| Formula | Case | Method | Remark | Pairing energy (> 0 is attractive) for (Si_{Hf}–F_{i})× formed from Si_{Hf}× + F_{i}× [eV] |
|---|---|---|---|---|
| m-hafnia | Si_{Hf}–F_{i} complex | r²SCAN | the host may rearrange around Si_Hf–F_i(0); Si_Hf–F_i can rearrange into a lower defect; the host may rearrange around F_i(0); F_i can rearrange into a lower defect | 0.91 |